DFT results

Within r²SCAN, the point defect Hf$_{\mathrm{Nb}}$ in Nb$_{2}$W$_{2}$Mo intermetallic (I4/mmm, tetragonal) (x_Hf = 25%) is found to have a density of states within about 0.4 eV of the Fermi level of 0.648 states/eV per atom.
Within r²SCAN, WGeSi (Cm, monoclinic) is found to have a density of states within about 0.4 eV of the Fermi level of 0.155 states/eV per atom.
Within rev-vdW-DF2, V substituting for Nb in C40 NbSi2 (P6222) (11.1% V) is found to have a density of states within about 0.4 eV of the Fermi level of 0.342 states/eV per atom.
A neutral As vacancy in Ca3VCAs2 (P-6m2) (28-atom cell) was studied in GGA-PBE, where its density of states within about 0.4 eV of the Fermi level equals 0.604 states/eV per atom, its spin polarisation near the Fermi level equals 27.35 %, its net spin moment of the cell equals 8.382 μB and its largest spin moment on one atom equals 1.659 μB.
CaCu$_{5}$ intermetallic (P6/mmm, hexagonal) was studied in MS2, where its density of states within about 0.4 eV of the Fermi level equals 0.388 states/eV per atom.
The point defect Bi$_{\mathrm{Nb}}$ (next to 3 C and 2 N) in Nb$_{3}$VC$_{2}$N$_{2}$ (P-6m2, hexagonal) (x_Bi = 16.7%) was studied in LDA, where its density of states within about 0.4 eV of the Fermi level equals 0.497 states/eV per atom.
Within GGA-PBEsol, Na$_{6}$ZnGa$_{2}$ intermetallic (C2/m, monoclinic) is found to have a density of states within about 0.4 eV of the Fermi level of 0.429 states/eV per atom.
The neutral point defect V$_{\mathrm{Al}}$ in L21-Ni$_{2}$TiAl (supercell size: 32 atoms) was studied in PW91, where its density of states within about 0.4 eV of the Fermi level equals 0.784 states/eV per atom.
In$_{2}$S$_{2}$Se (Cc, monoclinic) was studied in RPBE (remark: doubtful), where its density of states within about 0.4 eV of the Fermi level equals 0.013 states/eV per atom.
Within GGA-PBE, BaCdO2 (P4/mmm) (remark: doubtful) is found to have a density of states within about 0.4 eV of the Fermi level of 0.124 states/eV per atom.
The point defect As$_{\mathrm{Se}}$ (site 4 of 4) in TiPt$_{2}$S$_{2}$Se$_{4}$ (P3m1, trigonal) (x_As = 25%) was studied in optB88-vdW, where its density of states within about 0.4 eV of the Fermi level equals 0.450 states/eV per atom.
The neutral point defect V$_{\mathrm{Ti}}$ in TiMo intermetallic (Cmmm, orthorhombic) (supercell size: 32 atoms) was studied in LDA, where its density of states within about 0.4 eV of the Fermi level equals 1.043 states/eV per atom.
Se substituting for N in InAlNSb (R3m) (25% Se) was studied in GGA-PBE, where its density of states within about 0.4 eV of the Fermi level equals 0.202 states/eV per atom.
LaSn4 (Cmcm) was studied in LDA, where its density of states within about 0.4 eV of the Fermi level equals 0.539 states/eV per atom.
Within r²SCAN, the point defect Ge$_{\mathrm{C}}$ in rock-salt hafnium(IV) carbide (1 out of 16) is found to have a density of states within about 0.4 eV of the Fermi level of 0.132 states/eV per atom.
Within GGA-PBEsol, Si$_{2}$CGe (P3m1, trigonal) is found to have a density of states within about 0.4 eV of the Fermi level of 0.228 states/eV per atom.
The point defect Hf$_{\mathrm{Ti}}$ in TiSi2-type titanium digermanide (x_Hf = 25%) was studied in LDA, where its density of states within about 0.4 eV of the Fermi level equals 0.353 states/eV per atom.
Within r²SCAN, TiVSi$_{4}$ (titanium vanadium silicide) (F222, orthorhombic) is found to have a density of states within about 0.4 eV of the Fermi level of 0.325 states/eV per atom.
Within RPBE, MgBC (P-6m2, hexagonal) is found to have a density of states within about 0.4 eV of the Fermi level of 0.165 states/eV per atom.
Within LDA, the point defect Ni$_{\mathrm{Co}}$ (6-fold site) in nonacobalt octasulfide (I4/mmm, tetragonal) (1 out of 18) is found to have a density of states within about 0.4 eV of the Fermi level of 0.461 states/eV per atom.
Ag$_{2}$Cu$_{3}$Se$_{4}$ (silver copper selenide) (P-43m, cubic) was studied in GGA-PBE, where its density of states within about 0.4 eV of the Fermi level equals 0.636 states/eV per atom.
The neutral point defect V$_{\mathrm{C}}$ (next to 6 Nb) in HfNbAlC (hafnium niobium aluminum carbide) (P-3m1, trigonal) (supercell size: 32 atoms) was studied in GGA-PBE, where its density of states within about 0.4 eV of the Fermi level equals 0.502 states/eV per atom.
Si$_{7}$CGe$_{6}$ (P1, triclinic) was studied in GFN1-xTB (tight binding), where its density of states within about 0.4 eV of the Fermi level equals 0.074 states/eV per atom.
The point defect Hf$_{\mathrm{Zr}}$ in ZrTi$_{2}$N$_{3}$ (zirconium titanium nitride) (I4/mmm, tetragonal) (1 out of 5) was studied in GGA-PBEsol, where its density of states within about 0.4 eV of the Fermi level equals 0.394 states/eV per atom.
Within GGA-PBE, the point defect Co$_{\mathrm{Ti}}$ in TiTaO$_{4}$ (titanium tantalum oxide) (I4$_{1}$md, tetragonal) (1 out of 6) is found to have a density of states within about 0.4 eV of the Fermi level of 0.411 states/eV per atom, a spin polarisation near the Fermi level of 23.02 %, a net spin moment of the cell of 4.702 μB and a largest spin moment on one atom of 1.883 μB.
Within vdW-DF2, LiCo2O4 (P2/m) (remark: doubtful) is found to have a density of states within about 0.4 eV of the Fermi level of 0.506 states/eV per atom and a spin polarisation near the Fermi level of -62.71 %.
The point defect Nb$_{\mathrm{Hf}}$ (next to 4 Se and 2 Te) in ordered HfTe$_{0.5}$Se$_{1.5}$ (P-3m1, trigonal) (x_Nb = 12.5%) was studied in PBE+D3(BJ), where its density of states within about 0.4 eV of the Fermi level equals 0.258 states/eV per atom.
A neutral Sc-on-Sb antisite in ScGeSbTe4 (R3m) (28-atom cell) was studied in r²SCAN (remark: doubtful), where its density of states within about 0.4 eV of the Fermi level equals 0.150 states/eV per atom.
W substituting for Ta (next to 4 Nb and 4 Ta) in Ta3Nb (Fm-3m) (1 in 24) was studied in SCAN, where its density of states within about 0.4 eV of the Fermi level equals 1.250 states/eV per atom.
Ge substituting for B (next to 4 N) in B4N3As (Pmm2) (12.5% Ge) was studied in GGA-PBE, where its density of states within about 0.4 eV of the Fermi level equals 0.122 states/eV per atom.
Within GGA-PBEsol, Al substituting for Cu in CuCr2Se4 (I41/amd) (1 in 4) is found to have a density of states within about 0.4 eV of the Fermi level of 0.254 states/eV per atom, a spin polarisation near the Fermi level of 73.08 %, a net spin moment of the cell of 22.09 μB and a largest spin moment on one atom of 2.690 μB.
The point defect C$_{\mathrm{N}}$ (next to 2 Nb and 4 Ta) in ordered Ta$_{0.5}$Nb$_{0.5}$N (Pmm2, orthorhombic) (x_C = 25%) was studied in LAK, where its density of states within about 0.4 eV of the Fermi level equals 0.332 states/eV per atom.